Computed values

fragmentation of gaseous C3H6⁺ to CH3CCH2⁺ and a neutral H atom, parent molecule: propene
functional: ωB97M-V//ωB97X-D3(BJ)
remark: not checked against measurements
0 K dissociation energy: 2.46 eV

CCl⁻ + I dissociation channel of isolated CClI⁻
functional: ωB97M-V//ωB97X-D3(BJ)
remark: not checked against measurements
0 K dissociation energy: 2.59 eV

loss of Cl⁻ from gaseous ZrCl3(OCH2CF3)⁻ to give ZrCl2(OCH2CF3)
functional: ωB97M-V//ωB97X-D3(BJ)
remark: not checked against measurements
0 K dissociation energy: 2.73 eV

gas-phase dissociation SiCl2(NMe2)2⁻ → SiCl2(NMe2) + NMe2⁻
functional: ωB97M-V//ωB97X-D3(BJ)
remark: not checked against measurements; the ion is at best metastable; a dipole-bound anion wouldn't show in this basis
0 K dissociation energy: 3.52 eV

PF3 elimination from gaseous Ni(PF3)3⁺ yielding Ni(PF3)2⁺
functional: ωB97M-V//ωB97X-D3(BJ)
remark: not checked against measurements; the double hybrid and the other functionals disagree
0 K dissociation energy: 0.86 eV

gas-phase dissociation Rh(NMe2)⁻ → Rh⁻ + NMe2
functional: ωB97M-V//ωB97X-D3(BJ)
remark: not checked against measurements; spin-contaminated; an atom's spin-orbit lowering may be too small
0 K dissociation energy: 1.91 eV

gas-phase dissociation SnH2(OMe)⁻ → SnH2 + OCH3⁻
functional: ωB97M-V//ωB97X-D3(BJ)
remark: not checked against measurements
0 K dissociation energy: 2.85 eV

loss of Cl⁻ from gaseous TiCl3(OSiH3)⁻ to give TiCl2(OSiH3)
functional: ωB97M-V//ωB97X-D3(BJ)
remark: not checked against measurements; unsure, as CCSD(T) disagrees
0 K dissociation energy: 2.85 eV

gas-phase dissociation In(tBu)2⁺ → In(tBu)⁺ + tBu
functional: ωB97M-V//ωB97X-D3(BJ)
remark: not checked against measurements
0 K dissociation energy: 1.60 eV

gas-phase dissociation SnH2Et2⁺ → SnHEt2 + H⁺
functional: ωB97M-V//ωB97X-D3(BJ)
remark: not checked against measurements
0 K dissociation energy: 8.16 eV

F⁺ elimination from WF5(NH2)⁺ in vacuum to yield WF4(NH2)
functional: ωB97M-V//ωB97X-D3(BJ)
remark: not checked against measurements
0 K dissociation energy: 11.42 eV

formation of the NH2⁻ fragment ion from gas-phase Ta(NH2)4⁻ by neutral loss of Ta(NH2)3
functional: ωB97M-V//ωB97X-D3(BJ)
remark: not checked against measurements; the ion is at best metastable
0 K dissociation energy: 3.05 eV